Calculated properties

Task: estimate the r²SCAN result for RbCO<sub>2</sub>N<sub>5</sub> (Cc, no. 9).
Answer: elastic constant C<sub>44</sub> 13.6 GPa, elastic constant C<sub>55</sub> 9.7 GPa, elastic constant C<sub>66</sub> 6.9 GPa, elastic constant C<sub>15</sub> 1.3 GPa, elastic constant C<sub>25</sub> 4.2 GPa and elastic constant C<sub>35</sub> 0.1 GPa

Task: estimate the r²SCAN result for Li<sub>2</sub>Ga<sub>2</sub>GeS<sub>6</sub> (Fdd2, no. 43).
Answer: elastic constant C<sub>44</sub> 12.4 GPa, elastic constant C<sub>55</sub> 22.1 GPa and elastic constant C<sub>66</sub> 19.4 GPa

Q: What does r²SCAN give for ZnTiSiO<sub>5</sub> (Cc, no. 9)?
A: The elastic constant C<sub>11</sub> is 170 GPa, the elastic constant C<sub>12</sub> is 124 GPa, the elastic constant C<sub>13</sub> is 86.2 GPa, the elastic constant C<sub>22</sub> is 283 GPa, the elastic constant C<sub>23</sub> is 101 GPa and the elastic constant C<sub>33</sub> is 177 GPa.

Task: estimate the r2SCAN and HSE06 result for CuMnGaS<sub>3</sub> (Cm, no. 8).
Answer: elastic constant C<sub>11</sub> 127 GPa, elastic constant C<sub>12</sub> 43.8 GPa, elastic constant C<sub>13</sub> 59.5 GPa, elastic constant C<sub>22</sub> 117 GPa, elastic constant C<sub>23</sub> 57.1 GPa and elastic constant C<sub>33</sub> 114 GPa

Task: estimate the r²SCAN result for Cd<sub>3</sub>BeS<sub>4</sub> (I-42m, no. 121).
Answer: elastic constant C<sub>11</sub> 90.0 GPa, elastic constant C<sub>12</sub> 58.0 GPa, elastic constant C<sub>13</sub> 58.3 GPa, elastic constant C<sub>33</sub> 86.1 GPa, elastic constant C<sub>44</sub> 33.6 GPa and elastic constant C<sub>66</sub> 34.4 GPa

Q: What does r²SCAN give for SnV4O12 (C2)?
A: The elastic constant C<sub>44</sub> is 16.8 GPa, the elastic constant C<sub>55</sub> is 20.2 GPa, the elastic constant C<sub>66</sub> is 37.9 GPa, the elastic constant C<sub>15</sub> is -7.6 GPa, the elastic constant C<sub>25</sub> is 0.3 GPa and the elastic constant C<sub>35</sub> is -3.2 GPa.

Q: What does r²SCAN give for Na<sub>2</sub>BaSi<sub>2</sub>O<sub>6</sub> (P2<sub>1</sub>, no. 4)?
A: The elastic constant C<sub>46</sub> is -5.7 GPa.

Q: What does r2SCAN+rVV10 and r2SCAN give for digallium pentatelluride (Cc, no. 9)?
A: The elastic constant C<sub>11</sub> is 69.1 GPa, the elastic constant C<sub>12</sub> is 16.1 GPa, the elastic constant C<sub>13</sub> is 10.1 GPa, the elastic constant C<sub>22</sub> is 32.4 GPa, the elastic constant C<sub>23</sub> is 8.5 GPa and the elastic constant C<sub>33</sub> is 28.3 GPa.

Q: What does r²SCAN give for Y<sub>3</sub>InO<sub>6</sub> (Cmc2<sub>1</sub>, no. 36)?
A: The elastic constant C<sub>44</sub> is 47.6 GPa, the elastic constant C<sub>55</sub> is 51.4 GPa and the elastic constant C<sub>66</sub> is 38.2 GPa.

Q: What does r2SCAN+U and HSE06 give for BaTmFe<sub>4</sub>O<sub>7</sub> (P2<sub>1</sub>, no. 4)?
A: The elastic constant C<sub>11</sub> is 157 GPa, the elastic constant C<sub>12</sub> is 111 GPa, the elastic constant C<sub>13</sub> is 79.0 GPa, the elastic constant C<sub>22</sub> is 185 GPa, the elastic constant C<sub>23</sub> is 105 GPa and the elastic constant C<sub>33</sub> is 172 GPa.

Q: What does r2SCAN+rVV10 and r2SCAN give for Ge(BF4)2 (C2)?
A: The elastic constant C<sub>44</sub> is 13.2 GPa, the elastic constant C<sub>55</sub> is 27.5 GPa, the elastic constant C<sub>66</sub> is 10.1 GPa, the elastic constant C<sub>15</sub> is 6.9 GPa, the elastic constant C<sub>25</sub> is -3.4 GPa and the elastic constant C<sub>35</sub> is 8.7 GPa.

Task: estimate the r²SCAN result for Ag<sub>2</sub>CdSiSe<sub>2</sub>S<sub>2</sub> (Fmm2, no. 42).
Answer: elastic constant C<sub>11</sub> 81.6 GPa, elastic constant C<sub>12</sub> 39.6 GPa, elastic constant C<sub>13</sub> 49.0 GPa, elastic constant C<sub>22</sub> 92.4 GPa, elastic constant C<sub>23</sub> 52.1 GPa and elastic constant C<sub>33</sub> 73.6 GPa

Task: estimate the r2SCAN+rVV10 and r2SCAN result for Th3As4 (I-43d).
Answer: elastic constant C<sub>11</sub> 187 GPa, elastic constant C<sub>12</sub> 63.5 GPa and elastic constant C<sub>44</sub> 54.8 GPa

Task: estimate the r²SCAN result for La<sub>3</sub>AuSnS<sub>7</sub> (P6<sub>3</sub>, no. 173).
Answer: elastic constant C<sub>11</sub> 108 GPa, elastic constant C<sub>12</sub> 37.0 GPa, elastic constant C<sub>13</sub> 47.0 GPa, elastic constant C<sub>33</sub> 83.7 GPa and elastic constant C<sub>44</sub> 32.4 GPa

Task: estimate the r²SCAN result for Ba2CaSi4B2O14 (I-42m).
Answer: elastic constant C<sub>11</sub> 173 GPa, elastic constant C<sub>12</sub> 78.7 GPa, elastic constant C<sub>13</sub> 53.0 GPa, elastic constant C<sub>33</sub> 144 GPa, elastic constant C<sub>44</sub> 44.8 GPa and elastic constant C<sub>66</sub> 47.5 GPa

Task: estimate the r2SCAN+U and HSE06 result for NiAlCrO<sub>4</sub> (P4<sub>1</sub>22, no. 91).
Answer: elastic constant C<sub>11</sub> 367 GPa, elastic constant C<sub>12</sub> 139 GPa, elastic constant C<sub>13</sub> 161 GPa, elastic constant C<sub>33</sub> 341 GPa, elastic constant C<sub>44</sub> 110 GPa and elastic constant C<sub>66</sub> 92.7 GPa